Task: estimate the RPBE result for tungsten trisulphide (WS$_{3}$) [Pm$\bar{3}$m, #221] (remark: doubtful: it includes the strain energy of another functional's geometry).
Answer: E − E(P6/mmm) 42.35 meV/atom